formula & system & method & remark & result \\
\hline
*SiH₂I → *SiH₂ + *I on NbSi₂(10-12) (Si-terminated) & - & harmonic transition-state theory on RPBE//rev-vdW-DF2 & the saddle has no imaginary mode on a rigid slab & log10 of the backward rate constant in s⁻¹ (300 °C, per site at unit coverages) 7.8 \\
reaction Al(dmap)I2* → Al(dmap)I* + I* on Al/Ni-terminated NiAl(110) & dmap: 1-dimethylamino-2-propoxide & harmonic transition-state theory on rev-vdW-DF2 & this method missed its lab check on barriers; the barrier may be far too high, as the path may not begin at the reactant's lowest pose; the path may not begin at the reactant's pose; no saddle was found on the path & log10 of the backward rate constant in s⁻¹ (300 °C, per site at unit coverages) 1.3; log10 of the reaction probability per collision from the gas (300 °C) 0.0 \\
the reaction SiIOCH3* → CH3O* + SiI* on Si-terminated TaSi2(10-12) & - & harmonic transition-state theory on RPBE//rev-vdW-DF2 & - & log10 of the backward rate constant in s⁻¹ (300 °C, per site at unit coverages) 7.8 \\
decomposition of surface-bound BH₂F to surface-bound BHF and hydrogen adatom on Mo(110) & - & harmonic transition-state theory on rev-vdW-DF2 & this method missed its lab check on barriers & log10 of the backward rate constant in s⁻¹ (300 °C, per site at unit coverages) 9.1; log10 of the reaction probability per collision from the gas (300 °C) 0.0 \\
the reaction SiH2F2* → SiH2F* + F* on Ru(0001) & - & harmonic transition-state theory on r2SCAN+rVV10//rev-vdW-DF2 & the same calculation in rev-vdW-DF2 missed its lab check on barriers; the path may rise further; it probably has a faster way to split; only an estimate, as no saddle converged; a reactant or product has no intact minimum & log10 of the backward rate constant in s⁻¹ (300 °C, per site at unit coverages) -2.3 \\
reaction Si2H6* → SiH3SiH2* + H* on Si-terminated CoSi2(111) precovered with 6.3 CH2CHCH2 per nm² & 1.12 nm² cell & harmonic transition-state theory on RPBE//rev-vdW-DF2 & the surface itself rearranges; the layer rearranges into a higher form than its reference, and a lower one may exist; the search may have missed a lower arrangement of the layer; the barrier may be too low, as DFT didn't follow the whole path; a lower path may have been missed & log10 of the backward rate constant in s⁻¹ (300 °C, per site at unit coverages) 4.4 \\
elementary step *H₂ → 2 *H on Rh(111) in the presence of 2.5 adsorbed EtCp per nm² & 1.57 nm² cell & harmonic transition-state theory on RPBE//rev-vdW-DF2 & - & log10 of the backward rate constant in s⁻¹ (300 °C, per site at unit coverages) 7.1; log10 of the reaction probability per collision from the gas (300 °C, if the layer doesn't block it) -4.3 \\
the reaction SiH* → H* + Si* on Si-terminated tetragonal MoSi2(112) & - & harmonic transition-state theory on r2SCAN+rVV10//rev-vdW-DF2 & the same calculation in rev-vdW-DF2 missed its lab check on barriers; the saddle is mainly another motion than the bond's breaking & log10 of the backward rate constant in s⁻¹ (300 °C, per site at unit coverages) 5.6 \\
elementary step WF₆(ads) + Si(ads) → WF₅(ads) + SiF(ads) on tetragonal WSi₂(112) with Si termination & - & harmonic transition-state theory on optB88-vdW//rev-vdW-DF2 & the same calculation in rev-vdW-DF2 missed its lab check on barriers; the surface itself rearranges; DFT didn't follow the whole path & log10 of the backward rate constant in s⁻¹ (300 °C, per site at unit coverages) -0.6 \\
surface reaction HBr(ads) → Br(ads) + H(ads) on N/Ti-terminated TiN(100) & - & harmonic transition-state theory on optB88-vdW//rev-vdW-DF2 & the same calculation in rev-vdW-DF2 missed its lab check on barriers; no saddle was found on the path; a reactant or product has no intact minimum & log10 of the backward rate constant in s⁻¹ (300 °C, per site at unit coverages) 1.9 \\
the reaction CH3CH2CH* → CH3CH2C* + H* on Si-terminated PtSi(011) (axes b < a < c) & - & harmonic transition-state theory on rev-vdW-DF2 & this method missed its lab check on barriers; the surface itself rearranges & log10 of the backward rate constant in s⁻¹ (300 °C, per site at unit coverages) 3.0 \\
reaction Al(CH3CH(CH2)CH3)2(CH2CHCH2)* → Al(CH3CH(CH2)CH3)2* + CH2CHCH2* on Al/Co-terminated CoAl(110) & - & harmonic transition-state theory on optB88-vdW//rev-vdW-DF2 & the same calculation in rev-vdW-DF2 missed its lab check on barriers; no saddle, as the path falls straight to the products & log10 of the backward rate constant in s⁻¹ (300 °C, per site at unit coverages) 10.2; log10 of the reaction probability per collision from the gas (300 °C) 0.0 \\